When the (0001) surface of K4CdAs2 (R-3m) is calculated with r2SCAN+rVV10, the ionization potential (IP) is 2.68 eV.
We ran RPA on RPBE's orbitals, for r2SCAN's lowest face on OsSi (Pm-3m) and found that its RPA surface energy is 2.27 J/m2.
When V2Sc2O7 (C2/m) is calculated with r2SCAN+U+rVV10, the net spin moment is 0.18 μB/atom.
We ran r²SCAN on defect chalcopyrite zinc gallium sulfide and found that its mass per unit volume is 3.77 g/cm3, its formation energy ΔE_cp relative to the most competing phases is -30 meV per atom and its atomisation energy per atom is 3.58 eV/atom. In experiments on ZnGa2S4 (I-4), the density is 3.8 g/cm³ (thiogallate).
We ran r²SCAN on perovskite RhScO3 and found that its mass per unit volume is 6.27 g/cm3, its formation energy ΔE_cp relative to the most competing phases is 22 meV per atom and its atomisation energy per atom is 5.95 eV/atom.
We ran r²SCAN on Cu3Y2Si (P21/m) and found that its shear modulus is 36 GPa and its E-modulus is 96 GPa.
When zinc-blende aluminium antimonide is calculated with r2SCAN+rVV10, the mass per unit volume is 4.23 g/cm3 and the atomisation energy per atom is 3.51 eV/atom. When it is measured, the density is 4.28 g/cm³ and the cohesive energy is 160 kcal/mol, or 3.47 eV per atom.
When SnZrSrBaO6 (F-43m) is calculated with r²SCAN, the bulk modulus K is 165 GPa.
We ran r2SCAN+rVV10 on SnIr3La6 (P21/m) and found that its equilibrium crystal shape (ECS) elongation is 1.06, its particle flatness (Wulff model) is 1.168, its proportion of the equilibrium particle surface occupied by the dominant facet type is 23 %, its ⟨γ⟩_Wulff is 0.94 J/m2, its formation energy of a 5 nm nanoparticle is -0.506 eV/atom and its Wulff shape sphericity Ψ is 0.92.
We ran r2SCAN+rVV10 on lead monosulfide (Pnma) and found that its calculated E_gap is 1.43 eV. When PbS (NaCl type, Fm-3m) is measured, the band gap is 0.42 eV.
When Li incorporated on the Mg sublattice in CdMg2SeS2 (Cmc21) is calculated with r2SCAN+rVV10, against HSE06's band edges, the deepest defect energy level (above the VBM or below the CBM, whichever is closer) is 1.04 eV and the E_A − E_V of the dopant is 1.04 eV.
When ZrPt3C32S16F48 (P-1) is calculated with r2SCAN+D4, the ΔH_f is -1.11 eV/atom.
We ran r²SCAN on A15 AuV3 (Pm-3n) and found that its ΔH_f is -0.12 eV/atom.
We ran r²SCAN on Ca2PdIn3 (Cm) and found that its bulk modulus K is 54 GPa.
When La5Ga3F (P4/ncc) (no spin) is calculated with r²SCAN, the volume per atom is 27.5 Å³ per atom.
We ran r2SCAN+rVV10 on Zn2InPN4 (Pmn21) and found that its mass per unit volume is 6.05 g/cm3, its formation energy ΔE_cp relative to the most competing phases is -25 meV per atom and its atomisation energy per atom is 4.11 eV/atom.
We ran HSE06 on Ni2Ge3O8 (C2/m) and found that its calculated lowest direct bandgap is 4.15 eV and its calculated band gap with SOC is 4.15 eV.
We ran r²SCAN on the (0001) facet of ReUB3 (P63/mmc) and found that its work function Φ is 3.64 eV.
When Nb4Cu8BiY3Sr8O32 (P1) is calculated with r2SCAN+U, the volume per atom is 12.4 Å³ per atom.
We ran rev-vdW-DF2 on As2Te2S (R-3m) and found that its mass per unit volume is 5.66 g/cm3 and its formation energy ΔE_cp relative to the most competing phases is -3 meV per atom.
We ran PBEsol on the (01-3) facet of Mo2Nb3Ti4 (P-1) and found that its work function Φ is 4.57 eV.
When the (001) facet of Sc5Te (P4/mmm) is calculated with r²SCAN, the work function Φ is 3.81 eV.
When interstitial P in ScRhAl5 (P4/mmm) is calculated with r²SCAN, the volume change on inserting one P atom is 15.1 Å^3 and the change in total magnetization of the cell upon insertion of one P atom is 0.00 μB.
When MnCeLi2O4 (I-4m2) is calculated with r2SCAN+U, the bulk modulus K is 97 GPa.
When Zn on Ga's site in HgGa4P4Se (R3m) is calculated with the study of a defect (r2SCAN, against HSE06's band edges), the dopant E_form (mid-gap Fermi level) is 0.13 eV.
We ran r²SCAN on the (112) facet of Pd3Rh3Ta2 (Pmmm) (slab: large) and found that its F adsorption energy (r2SCAN) is -1.576 eV.
When Zn3Hf (Cmcm) is calculated with r²SCAN, the shear modulus is 41 GPa and the E-modulus is 111 GPa.
We ran r²SCAN on a dilute H dopant in Hf5Ga2N3 (R-3m) and found that its ΔH_sol(H on N site) is 0.36 eV, its solution energy of H on the N site at saturation is 0.99 eV and its relaxation volume of H on the N site is 1.1 Å^3.
When Sc4Sb3S (Cmmm) is calculated with r2SCAN+rVV10, the calculated E_gap is 0.00 eV.
When MoCuGe24Si32P6 (P1) is calculated with r²SCAN, the largest site-resolved magnetic moment is 0.31 μB, the J_s is 0.00 T and the lowest energy among non-FM spin configurations, referenced to FM is -6 meV per magnetic atom.
When the (10-1) surface of NbSe5 (C2/m) is calculated with rev-vdW-DF2, the E_surf is 0.35 J/m2.
When a neutral Te vacancy in BeZnTe2 (P-4m2) is calculated with r²SCAN, the M_tot(with vacancy) − M_tot(pristine) is 0.00 μB.